- face-centered cubic Au(111) on rhombohedral Th₃N₄(0001): r²SCAN+rVV10 (remark: this method failed a lab check: work of separation) work of separation 1.24 J/m^2
- single-layer PdSe₂ on a RuO₂(110) electrode: r²SCAN+rVV10 unrelaxed W_sep 0.637 J/m^2, interlayer distance 1.92 Å, work function Φ of the contact 5.52 eV, vacuum level with the sheet relative to that without it -0.428 eV